{"formula": "Cu self-diffusion along the Σ7 (111) twist grain boundary in fcc Cu", "xc": "RPBE", "remark": "the same calculation in r2SCAN missed its lab check", "diffusion activation energy along [3-2-1], including any defect formation [eV]": 1.21, "diffusion activation energy along [14-5], including any defect formation [eV]": 1.21, "activation energy in the easiest direction minus the bulk value [eV]": -0.48}
{"formula": "N diffusion along the Σ7 (321)[-111] symmetric tilt grain boundary in fcc Rh", "xc": "RPBE", "remark": "the same calculation in r2SCAN missed its lab check", "diffusion activation energy along [-111], including any defect formation [eV]": 0.69, "diffusion activation energy along [1-45], including any defect formation [eV]": 0.83, "activation energy in the easiest direction minus the bulk value [eV]": -0.44, "lowest grain-boundary diffusion activation energy relative to bulk, including the segregation energy [eV]": -1.29}
{"formula": "Mo self-diffusion in bulk bcc Mo", "xc": "PBEsol", "remark": "the same calculation in r2SCAN missed its lab check", "activation energy of diffusion, Ea, with any defect formation energy included [eV]": 4.22}
{"formula": "H diffusion in the fcc Al matrix, away from grain boundaries", "xc": "RPBE", "remark": "the same calculation in r2SCAN missed its lab check", "activation energy of diffusion, Ea, with any defect formation energy included [eV]": 0.18}
{"formula": "H grain-boundary diffusion in the (10-11)[1-210] symmetric tilt GB of HCP Ru", "xc": "PBEsol", "remark": "the same calculation in r2SCAN missed its lab check", "diffusion activation energy along [1-210], including any defect formation [eV]": 0.43, "diffusion activation energy along [10-1-2], including any defect formation [eV]": 0.74, "activation energy in the easiest direction minus the bulk value [eV]": -0.16, "lowest grain-boundary diffusion activation energy relative to bulk, including the segregation energy [eV]": -0.23}
{"formula": "Ni diffusion in the Σ9 symmetric tilt grain boundary of fcc Ag with (221) boundary plane and [1-10] tilt axis", "xc": "r2SCAN", "remark": "this method missed its lab check", "diffusion activation energy along [1-10], including any defect formation [eV]": 0.71, "diffusion activation energy along [11-4], including any defect formation [eV]": 1.11}